r²SCAN+rVV10 predicts that antipolar orthorhombic (Pbca) HfO2 doped with 3.12 cat.% Ca, charge-compensated by oxygen vacancies on 1.56% of the O sites (film constrained in plane to the (111) net of the polar phase, biaxially strained by -2%, own lowest-energy orientation, alloy modeled by one Hf31CaO63 SQS) has an effective number of nearest neighbors of Ca of 5.9, an average bond length of Ca of 2.278 Å, an effective number of nearest neighbors of Hf of 6.7, an average bond length of Hf of 2.117 Å, an effective number of nearest neighbors of O of 3.4 and an average bond length of O of 2.118 Å.
r²SCAN+rVV10 predicts that a (111) superlattice of perovskite SrTiO3 and CaTiO3 (1 and 3 cation planes in turn, stress-free, space group P21) (remark: not checked against measurements) has an effective number of neighbours coordinating calcium of 8, a max. Ca displacement from ideal site of 0.22 Å, an average Ti bond length of 1.952 Å, a shortest bond distance involving titanium of 1.918 Å, an effective number of neighbours coordinating titanium of 6 and a max. Ti displacement from ideal site of 0.06 Å.
r²SCAN+rVV10 predicts that the polar Pca2₁ phase of ZrO2 with 3.12 cat.% Ca and compensating vacancies on 1.56% of O sites (film constrained in plane to the (001) net of the polar phase, biaxially strained by -2%, own lowest-energy orientation, alloy modeled by one Zr31CaO63 SQS) has an effective number of nearest neighbors of Ca of 5.9, an average bond length of Ca of 2.298 Å, an effective number of nearest neighbors of Zr of 6.6, an average bond length of Zr of 2.141 Å, an effective number of nearest neighbors of O of 3.4 and an average bond length of O of 2.142 Å.
r²SCAN+rVV10 gives polar orthorhombic (Pca21) Hf0.5Zr0.5O2 with Ca on 3.12% of the cation sites and compensating vacancies on 1.56% of the O sites (clamped to the polar phase's (001) plane at -3% biaxial strain, in its own lowest orientation, one quasi-random Zr16Hf15CaO63 cell) an effective number of nearest neighbors of Ca of 5.9, an average bond length of Ca of 2.288 Å, an effective number of nearest neighbors of Hf of 6.7, an average bond length of Hf of 2.120 Å, an effective number of nearest neighbors of Zr of 6.6 and an average bond length of Zr of 2.134 Å.
r²SCAN+rVV10 predicts that the polar Pca2₁ phase of HfO2 with 6.25 cat.% Ca and compensating vacancies on 3.12% of O sites ((111) film, εxx = εyy = 0%, single SQS cell (Hf30Ca2O62)) has an effective number of nearest neighbors of Ca of 5.9, an average bond length of Ca of 2.304 Å, an effective number of nearest neighbors of Hf of 6.6, an average bond length of Hf of 2.124 Å, an effective number of nearest neighbors of O of 3.4 and an average bond length of O of 2.129 Å.
r²SCAN+rVV10 predicts that a SrTiO3–CaTiO3 perovskite superlattice with (111) orientation (1 and 1 cation planes in turn, stress-free, space group Pmn21) (remark: not checked against measurements) has an effective number of neighbours coordinating calcium of 8.3, a max. Ca displacement from ideal site of 0.19 Å, an average Ti bond length of 1.952 Å, a shortest bond distance involving titanium of 1.915 Å, an effective number of neighbours coordinating titanium of 5.9 and a max. Ti displacement from ideal site of 0.06 Å.
r²SCAN+rVV10 predicts that Ca,W co-doped antipolar orthorhombic Pbca Hf0.5Zr0.5O2 with 6.25% Ca and 6.25% W on the cation sites (fully relaxed Hf14Zr14Ca2W2O64 supercell, one special quasi-random structure) has an effective number of nearest neighbors of Ca of 6.8, an average bond length of Ca of 2.300 Å, an effective number of nearest neighbors of Hf of 6.7, an average bond length of Hf of 2.132 Å, an effective number of nearest neighbors of Zr of 6.7 and an average bond length of Zr of 2.143 Å.
r²SCAN+rVV10 gives anatase-type TiO2 with Ti-site co-doping by 1 Ca and 2 Ta per 16 formula units (lowest-energy configuration found, zero stress, space group P1) (remark: not checked against measurements) an effective number of neighbours coordinating calcium of 5.7, a max. Ca displacement from ideal site of 0.06 Å, an average Ta bond length of 1.962 Å, a shortest bond distance involving tantalum of 1.882 Å, an effective number of neighbours coordinating tantalum of 5.8 and a max. Ta displacement from ideal site of 0.11 Å.
r²SCAN+rVV10 gives Ca-doped tetragonal (P42/nmc) ZrO2 with Ca on 6.25% of cation sites and compensating vacancies on 3.12% of O sites (film constrained in plane to the (001) net of the polar phase, biaxially strained by -2%, own lowest-energy orientation, alloy modeled by one Zr30Ca2O62 SQS) an effective number of nearest neighbors of Ca of 7.2, an average bond length of Ca of 2.351 Å, an effective number of nearest neighbors of Zr of 6.7, an average bond length of Zr of 2.145 Å, an effective number of nearest neighbors of O of 3.4 and an average bond length of O of 2.153 Å.
r²SCAN+rVV10 gives wurtzite Al0.75Sc0.25N with Ca on 8.33% of the cation sites and Hf on 8.33% of the cation sites (stress-free, one quasi-random Al28Sc12Hf4Ca4N48 cell) an effective number of nearest neighbors of Ca of 4.0, an average bond length of Ca of 2.273 Å, an effective number of nearest neighbors of N of 3.6 and an average bond length of N of 1.960 Å.
r²SCAN+rVV10 predicts that layered hexagonal (held flat) Al0.75Sc0.25N with Ca on 4.17% of the cation sites and Zr on 4.17% of the cation sites (stress-free, one quasi-random Al32Sc12Zr2Ca2N48 cell) has an effective number of nearest neighbors of Ca of 4.9, an average bond length of Ca of 2.253 Å, an effective number of nearest neighbors of N of 4.4 and an average bond length of N of 2.015 Å.
r²SCAN+rVV10 gives Ca/Si co-substituted wurtzite Al0.75Sc0.25N with cation-site fractions of 4.17% Ca and 4.17% Si (fully relaxed Al32Sc12Si2Ca2N48 supercell, one special quasi-random structure) an effective number of nearest neighbors of Ca of 4.1, an average bond length of Ca of 2.251 Å, an effective number of nearest neighbors of N of 3.7 and an average bond length of N of 1.926 Å.
r²SCAN+rVV10 predicts that antipolar orthorhombic (Pbca) ZrO2 with Ca on 6.25% of the cation sites and compensating vacancies on 3.12% of the O sites (stress-free, one quasi-random Zr30Ca2O62 cell) has an effective number of nearest neighbors of Ca of 5.8, an average bond length of Ca of 2.315 Å, an effective number of nearest neighbors of Zr of 6.6, an average bond length of Zr of 2.142 Å, an effective number of nearest neighbors of O of 3.4 and an average bond length of O of 2.145 Å.
r²SCAN+rVV10 predicts that antipolar orthorhombic (Pbca) HfO2 doped with 9.38 cat.% Ca, charge-compensated by oxygen vacancies on 4.69% of the O sites (fully relaxed Hf29Ca3O61 supercell, one special quasi-random structure) has an effective number of nearest neighbors of Ca of 6.4, an average bond length of Ca of 2.334 Å, an effective number of nearest neighbors of Hf of 6.5, an average bond length of Hf of 2.122 Å, an effective number of nearest neighbors of O of 3.4 and an average bond length of O of 2.133 Å.
r²SCAN+rVV10 predicts that monoclinic P21/c HfO2 with 6.25% cation-site Ca doping and 3.12% of O sites vacant for charge compensation (fully relaxed Hf30Ca2O62 supercell, one special quasi-random structure) has an effective number of nearest neighbors of Ca of 5.8, an average bond length of Ca of 2.261 Å, an effective number of nearest neighbors of Hf of 6.5, an average bond length of Hf of 2.121 Å, an effective number of nearest neighbors of O of 3.4 and an average bond length of O of 2.127 Å.
r²SCAN+rVV10 predicts that the polar Pca2₁ phase of ZrO2 with 9.38 cat.% Ca and compensating vacancies on 4.69% of O sites (fully relaxed Zr29Ca3O61 supercell, one special quasi-random structure) (remark: the polar phase is strongly distorted) has an effective number of nearest neighbors of Ca of 6.5, an average bond length of Ca of 2.329 Å, an effective number of nearest neighbors of Zr of 6.4, an average bond length of Zr of 2.135 Å, an effective number of nearest neighbors of O of 3.3 and an average bond length of O of 2.145 Å.
r²SCAN+rVV10 predicts that Ca-doped tetragonal (P42/nmc) Hf0.5Zr0.5O2 with Ca on 6.25% of cation sites and compensating vacancies on 3.12% of O sites (film constrained in plane to the (001) net of the polar phase, biaxially strained by +2%, own lowest-energy orientation, alloy modeled by one Hf15Zr15Ca2O62 SQS) (remark: the tetragonal cell is distorted, and is tetragonal only on average) has an effective number of nearest neighbors of Ca of 6.2, an average bond length of Ca of 2.374 Å, an effective number of nearest neighbors of Hf of 6.2, an average bond length of Hf of 2.126 Å, an effective number of nearest neighbors of Zr of 6.4 and an average bond length of Zr of 2.154 Å.